Calculated properties

DFT (PBEsol) predicts that N substituting for O in Na2TlPO4 (I-42m) (1 in 16) has an energy of substitution of 4.9 eV.
vdW-DF2 predicts that a substitutional vanadium impurity at the Nb site in NbRhCuIn (F4̄3m) (on 1 of 8 sublattice sites) (remark: doubtful: it includes the strain energy of another functional's geometry) has an energy of substitution of 0.5 eV.
vdW-DF3-opt1 predicts that Au(Zn) (9-fold site) in Y₂PtZn₅ (P2₁/m) (on 1 of 20 sublattice sites) (remark: doubtful: it includes the strain energy of another functional's geometry) has an energy of substitution of -0.3 eV.
PET-OMat-S (machine-learned potential) predicts that Al(Si) (site 3 of 4) in Pt₃Ni₃Ge₂Si₄ (Pmm2) (on 1 of 16 sublattice sites) has an energy of substitution of -0.6 eV.
r²SCAN+SOC gives Sc(Ag) in L12 Pt₃Ag (on 1 of 8 sublattice sites) an energy of substitution of -4.5 eV.
HSE06 hybrid DFT predicts that P(As) (site 1 of 3) in In₃Ga₂AlAs₆ (P1) (on 1 of 18 sublattice sites) has an energy of substitution of 0.0 eV.
PET-OMat-S (machine-learned potential) predicts that Se(I) (site 1 of 2) in caesium chromium triiodide (Pbcn) (on 1 of 24 sublattice sites) (remark: doubtful: a reported test of magnetic order or of stability may not show what is said of it) has an energy of substitution of 0.3 eV.
DFT (PBEsol) predicts that Ta(Mo) in V₇Mo (R3̄m) (on 1 of 4 sublattice sites) has an energy of substitution of 0.5 eV.
SCAN+rVV10 predicts that Bi substituting for Sc in scheelite-type ScVO4 (I41/a) (1 in 8) (remark: doubtful: it includes the strain energy of another functional's geometry) has an energy of substitution of 7.0 eV.
mBEEF gives F(O) in BaIn₂O₄ (I4₁/amd) (on 1 of 16 sublattice sites) (remark: doubtful: it includes the strain energy of another functional's geometry) an energy of substitution of -0.2 eV.
HSE06 hybrid DFT predicts that Eu(Gd) in M-gadolinium orthoniobate (on 1 of 4 sublattice sites) (remark: doubtful: it includes the strain energy of another functional's geometry) has an energy of substitution of 1.4 eV.
HSE06 hybrid DFT predicts that Sc substituting for Y in YGaAl6N8 (P-42m) (1 in 4) (remark: doubtful: it includes the strain energy of another functional's geometry) has an energy of substitution of -1.4 eV.
DFT-LDA predicts that Ir(Cu) in chalcopyrite-type CuPN₂ (on 1 of 10 sublattice sites) (remark: doubtful: it includes the strain energy of another functional's geometry) has an energy of substitution of 3.6 eV.
DFT (PBEsol) gives Se substituting for Te (next to 3 Cu and 1 Sn) in Cu2SnTe3 (Cm) (1 in 15) an energy of substitution of -0.2 eV.
DFT (PBEsol) gives Cr substituting for Mo in MoNiP (Pnma) (1 in 8) an energy of substitution of 0.2 eV.
DFT (PBEsol) gives Zr substituting for Ta in MgTa2O6 (P42/mnm) (1 in 8) an energy of substitution of 1.1 eV.
r2SCAN meta-GGA predicts that P(As) (site 2 of 5) in BeAs₂ (C2/c) (on 1 of 16 sublattice sites) has an energy of substitution of -0.1 eV.
r²SCAN+SOC predicts that Bi(Pd) (site 3 of 4) in keithconnite (Pd₂₀Te₇) (on 1 of 20 sublattice sites) (remark: doubtful: it includes the strain energy of another functional's geometry) has an energy of substitution of 1.0 eV.
r2SCAN meta-GGA predicts that As(Ge) (site 5 of 6) in Sn₅Ge₆Si₅ (P1) (on 1 of 12 sublattice sites) has an energy of substitution of 0.3 eV.
DFT (PBEsol) predicts that B(C) in V₃Al₂C (P4₁32) (on 1 of 4 sublattice sites) has an energy of substitution of 0.6 eV.
HSE06 hybrid DFT predicts that S substituting for O (site 1 of 3) in CaSeO4 (Cmce) (1 in 16) has an energy of substitution of 2.6 eV.
vdW-DF3-opt2 predicts that Sc substituting for Ca (10-fold site) in Ca5Pt2 (P-1) (1 in 20) (remark: doubtful: it includes the strain energy of another functional's geometry) has an energy of substitution of 0.3 eV.
PET-OMat-S+D3(BJ) (machine-learned potential) gives Ge substituting for N in PNF2 (Cmc21) (1 in 8) an energy of substitution of 3.6 eV.
HSE06 hybrid DFT gives Au(Ag) in AgCu₆ (I4/mmm) (on 1 of 5 sublattice sites) an energy of substitution of -0.3 eV.